Simulation summary

Formula, Symmetry, Method, Result
triclinic Al8OsW11O48, "P1, #1", HSE06, calculated direct gap E_g^dir 2.73 eV; calculated band gap including spin-orbit coupling 2.72 eV
tetragonal Zr7RhInSn, "P4/mmm, #123", GGA-PBEsol, ρ 7.86 g/cc; E_compound − E_competing phases 35 meV per atom; D(E_F) 0.94 per eV per atom
monoclinic TiSi2O6, "C2/c, #15", r²SCAN, ΔH_f -3.1 eV per atom
Al4As2S3, Cmc21, r2SCAN+rVV10, cell volume per atom 23 A^3/atom